Simulation summary

tetragonal Ti2IrRhSb2 (P-4m2)
functional: rSCAN
remark: doubtful: it includes the strain energy of another functional's geometry
enthalpy of mixing ΔH_mix from the F-43m end members TiRhSb and TiIrSb: 0.346 meV atom⁻¹